Compound, System, Functional, Remark, Electric quadrupole coupling constant C_Q of the O-17 nucleus [MHz]
amorphous indium gallium zinc oxide with an atomic ratio of In:Ga:Zn = 3:2:1, "O atom (bonded to 3 In, 1 Ga and 1 Zn; 3.67 Å from the defect) at interstitial H (charge -1; as H on metal; nearest metals In at 1.8 Å, In at 2.2 Å, Zn at 2.8 Å, In at 3.2 Å and Ga at 3.4 Å)", LAK on r2SCAN geometries, such values missed their lab check; a learned potential made the glass; usually not the lowest form at this charge, -2.60